Computed values

| Crystal | System | Method | Remark | Result |
|---|---|---|---|---|
| H abstraction from CH3CH2I* forming CH2CH2I* and H* on Ru(0001) functionalized with 2.5 acac per nm² | 1.59 nm² cell, acac: acetylacetonate | harmonic transition-state theory on rev-vdW-DF2 | this method missed its lab check on clean surfaces' barriers; the barrier may be too high, as the path starts above the reactants' lowest state | lg(k_fwd/s⁻¹) at 200 °C -10.2; lg(k_fwd/s⁻¹) at 300 °C -6.4; lg(k_fwd/s⁻¹) at 400 °C -3.6; base-10 logarithm of the reaction probability per incident gas molecule at 300 °C, if not blocked by the layer -9.1 |
| elementary step (CH3)2NNH2* → N(CH3)2* + NH2* on Mo(110) at an F precoverage of 10.7 nm⁻² | in-plane cell area 1.12 nm² | harmonic transition-state theory on RPBE//rev-vdW-DF2 | the layer rearranges into a higher form than its reference, and a lower one may exist; the layer has a lower arrangement that the search missed; may be too fast, as any rise to the separated fragments isn't counted | lg(k_fwd/s⁻¹) at 200 °C 7.4; lg(k_fwd/s⁻¹) at 300 °C 8.5; lg(k_fwd/s⁻¹) at 400 °C 9.3 |
| the reaction Si2H6* → 2 SiH3* on Si-terminated Mo3Si(110) precovered with 7.4 Br per nm² | 1.35 nm² cell | harmonic transition-state theory on RPBE//rev-vdW-DF2 | the saddle has no imaginary mode on a rigid slab; the layer rearranges into a higher form than its reference, and a lower one may exist; the saddle is mainly another motion than the bond's breaking; the reactant is unbound in this method, so this means little | lg(k_fwd/s⁻¹) at 200 °C -39.5; lg(k_fwd/s⁻¹) at 300 °C -31.0; lg(k_fwd/s⁻¹) at 400 °C -25.1 |
| reaction Ir(MeCp)(chd)* → Ir(cyclo[C(CH2)CHCHCHCH])(chd)* + H* on Ir(111) precovered with 5.6 CO per nm² | 1.61 nm² cell, chd: 1,3-cyclohexadiene | harmonic transition-state theory on r²SCAN+rVV10//rev-vdW-DF2 | the same calculation in rev-vdW-DF2 missed its lab check on clean surfaces' barriers; includes a transfer of charge that depends on the cell, and is probably overstated; may be too fast, as any rise to the separated fragments isn't counted | lg(k_fwd/s⁻¹) at 200 °C 8.4; lg(k_fwd/s⁻¹) at 300 °C 9.1; lg(k_fwd/s⁻¹) at 400 °C 9.6 |
| BCl3(ads) → BCl2(ads) + Cl(ads) on the Rh(100) surface | - | harmonic transition-state theory on rev-vdW-DF2 | this method missed its lab check on barriers | lg(k_fwd/s⁻¹) at 200 °C 12.5; lg(k_fwd/s⁻¹) at 300 °C 12.5; lg(k_fwd/s⁻¹) at 400 °C 12.6; log10 of the reverse rate constant in s⁻¹ at 300 °C, per site at unit coverages 3.3; common logarithm of the reaction probability per molecule striking the surface from the gas at 300 °C 0.0 |
| reaction Ni(acac)2* → Ni(CH3C(O)CHC(CH2)O)(acac)* + H* on Al-terminated NiAl(100) | acac: acetylacetonate | harmonic transition-state theory on r²SCAN+rVV10//rev-vdW-DF2 | the same calculation in rev-vdW-DF2 missed its lab check on barriers | lg(k_fwd/s⁻¹) at 200 °C 4.1; lg(k_fwd/s⁻¹) at 300 °C 5.6; lg(k_fwd/s⁻¹) at 400 °C 6.7; log10 of the reverse rate constant in s⁻¹ at 300 °C, per site at unit coverages -0.1; common logarithm of the reaction probability per molecule striking the surface from the gas at 300 °C 0.0 |
| CH3NH2* dissociating to CH3* + NH2* on Al/Cu-terminated θ-CuAl2 (101) | - | harmonic transition-state theory on rev-vdW-DF2 | this method missed its lab check on barriers | lg(k_fwd/s⁻¹) at 200 °C -4.1; lg(k_fwd/s⁻¹) at 300 °C -1.1; lg(k_fwd/s⁻¹) at 400 °C 1.0; log10 of the reverse rate constant in s⁻¹ at 300 °C, per site at unit coverages -8.1; common logarithm of the reaction probability per molecule striking the surface from the gas at 300 °C -8.8 |
| Al(CH3)F2* fragmentation step giving AlF2* + CH3* on a RuAl(110) slab with an Al/Ru mixed termination | - | harmonic transition-state theory on optB88-vdW//rev-vdW-DF2 | the same calculation in rev-vdW-DF2 missed its lab check on barriers | lg(k_fwd/s⁻¹) at 200 °C 12.3; lg(k_fwd/s⁻¹) at 300 °C 12.3; lg(k_fwd/s⁻¹) at 400 °C 12.4; log10 of the reverse rate constant in s⁻¹ at 300 °C, per site at unit coverages 11.9; common logarithm of the reaction probability per molecule striking the surface from the gas at 300 °C 0.0 |